Within BLYP, PdNiGe2(010) surface in Pmc21 (18.0-Å-thick slab) is found to have a density of states within about 0.2 eV of the Fermi level of 0.422 states/eV per atom.